| formula | symmetry | case | functional | remark | result |
|---|---|---|---|---|---|
| 4H-SiC | P63mc | As on Si's site next to P on C's site, on the hexagonal site of C and the quasi-cubic site of Si, net spin 1 μB at charge +1 and 0 μB at charge 0 | HISS | one charge is never the lowest (negative U); the same atoms are lower as another defect; such values missed their lab check | vertical emission energy for radiative capture of an electron by the defect in charge state +1 0.15 eV; vertical photoionization energy for electron emission from charge state 0 1.63 eV; vertical emission energy for radiative capture of a hole by the defect in charge state 0 2.05 eV; vertical valence-band-to-defect transition energy, initial charge +1 3.53 eV |
| single Sb impurity in phosphosilicate glass at 1 P : 8 Si | - | charge +1, Fermi level at mid-gap, mean over cells' lowest sites | DD-PBE0 on r2SCAN geometries | not checked against measurements; the glass is a bond-switching model | solution energy with a gas-phase Sb atom as reference -0.16 eV |
| amorphous In-Zn oxide (In:Zn = 1:5) | - | O atom (neighbours Zn at 2.02 Å (which has 3 O), Zn at 2.05 Å (4 O), Zn at 2.08 Å (4 O), Zn at 2.11 Å (4 O), Zn at 2.17 Å (4 O); 2.75 Å from the defect) at an O vacancy (charge 0; the missing O was bonded to 4 Zn; nearest metals Zn at 1.7 Å, Zn at 1.8 Å, Zn at 1.9 Å, Zn at 2.1 Å and Zn at 3.2 Å) | LAK on r2SCAN geometries | such values missed their lab check; a learned potential made the glass; it may ionize in a larger cell | oxygen-17 quadrupolar coupling C_Q 2.06 MHz; electric-field-gradient (EFG) asymmetry η 0.38 |
| La2Si2O7 in the amorphous state | - | reaction Si-O + CH3OH → Si-OCH3 + H-O of one molecule with one Si-O bond, at one 1.62 Å bond picked for a low transition state, with the attacked Si bonded to 4 O, and the leaving O to 1 Si and 2 La at angles of 85° and 125° to the bond | PBE0-D3(BJ) on r2SCAN+rVV10 geometries | the same calculation in r2SCAN+rVV10 missed its lab check on reaction energies; a learned potential made the glass; other bonds change too; the search is unsure in glasses with a metal | energy of reaction from the separated gas molecule and glass, negative when energetically favored -0.53 eV |
| bare Ag(111) | - | ordered monolayer of the amine C8H19N (R-NH2 → RNH2*, R = octyl), 5.56 molecules per nm², 2 per cell | optB88-vdW on rev-vdW-DF2 geometries | not checked against measurements; noisy by about 0.05 eV | bare-substrate work function 4.79 eV |
| amorphous In-Ga-Zn-O (In:Ga:Zn = 3:2:1) | - | O atom (of a hydroxyl; neighbours Ga at 1.86 Å (which has 4 O), In at 2.19 Å (6 O); H at 0.995 Å; 1.0 Å from the defect) at interstitial H (charge +1; as a hydroxyl; nearest metals Ga at 2.5 Å, In at 2.7 Å, Zn at 2.8 Å, Ga at 3.1 Å and In at 3.1 Å), 1 eV broadening, energy scale calibrated to ZnO's measured peak | r2SCAN with a full core hole | not checked against measurements; a learned potential made the glass; includes a lasting rearrangement of the glass | X-ray absorption cross-section σ at O K-edge peak 1 of 3 0.93 Mb; X-ray absorption cross-section σ at the 2nd of 3 O K-edge peaks 1.45 Mb; oxygen K-edge X-ray absorption cross section at peak 3 of 3 0.77 Mb |
| (0001)-oriented hexagonal La2O3 with a hydroxylated surface carrying 10.0 OH sites per nm² | - | C atom (in C5H7O2; bonded to O and 2 C; one of 2 alike) of reacted acetylacetone (enol) (split into C5H7O2 (on La) and H (on O)), coverage 0.83 per nm² | r2SCAN on r2SCAN+rVV10 geometries | one of several forms of this termination; the surface is metastable, as it has a lower form; other products may be lower | Bader effective charge of carbon in the ground state 0.81 e; max–min spread in initial-state C 1s chemical shifts among like atoms 0.08 eV |
| amorphous In-Zn oxide (In:Zn = 2:1) | - | O atom (bonded to 3 In and 1 Zn; 2.68 Å from the defect) at interstitial H (charge +1; as a hydroxyl; nearest metals In at 2.6 Å, In at 2.7 Å, In at 3.0 Å, In at 3.1 Å and In at 3.1 Å) | LAK on r2SCAN geometries | such values missed their lab check; a learned potential made the glass; includes a lasting rearrangement of the glass | oxygen-17 quadrupolar coupling C_Q 2.17 MHz |
| reaction Rh(C2H4)2(acac)* → Rh(C2H4)(acac)* + C2H4* on Rh(111) precovered with 5.7 NH per nm² | - | 1.57 nm² cell, acac: acetylacetonate | rev-vdW-DF2 | the barrier may be far too high, as the path may not begin at the reactant's lowest pose; DFT didn't follow the whole path | transition-state Rh–C bond length for the bond being broken 2.79 Å; transition-state imaginary-mode wavenumber with immobile slab atoms, sign dropped 146 cm^-1; transition-state net Bader charge of the adsorbate -0.16 e; ΔZPE‡ (forward) -0.13 eV |
| Ru(chd)(CO)2 adsorbed on Al/Ru-terminated RuAl(110) | - | chd: 1,3-cyclohexadiene | rev-vdW-DF2 | - | shortest adsorbate-to-substrate Ru–Al bond distance 2.51 Å; minimum Ru-Ru bond length between adsorbate and surface 2.71 Å; shortest adsorbate-to-substrate C–Ru bond distance 1.96 Å; largest Ru-C bond length inside the adsorbate 2.25 Å; longest C-C bond length in the adsorbate 1.53 Å; C–O bond length in the adsorbate 1.19 Å |
| 4H-SiC(11-20) with an overlayer of SiO2 | - | C atom (bonded to 1 C at 1.51 Å and 3 Si at 1.96 to 1.99 Å; 1.6 Å from the defect's centre; 5.5 Å into the 4H-SiC from the interface) at a Si vacancy (charge +2; 6.8 Å into the 4H-SiC from the interface) in a stack | HSE06 ΔSCF | atoms' shifts narrowly missed their lab check; one small model of the interface; atoms move off their sites | C 1s binding energy shift with respect to the average in the interior of defect-free 4H-SiC 1.86 eV |
| migration of the C atom deeper into NiAl at its Al-terminated (100) surface | - | 1.5 C atoms/nm², from its most stable site on the surface to that up to 2.15 Å deep | rev-vdW-DF2 | not checked against measurements; the saddle leads to a state with a displaced host atom | overall barrier height excluding zero-point energy 2.04 eV; ZPE correction to the activation energy -0.03 eV; rate prefactor ν at 300 °C 8.8e+12 s⁻¹ |